1. W (Im-3m), zinc replacing tungsten at the 71-degree mixed (1/2)⟨111⟩ dislocation, slip vector 1/2⟨111⟩ on (110), line sense along ⟨111⟩, one defect per 8.2 Å of dislocation length: DFT (PBEsol) bulk value of the shortest Zn bond length 2.75 Å, Löwdin atomic charge on Zn (bulk) 1.11 e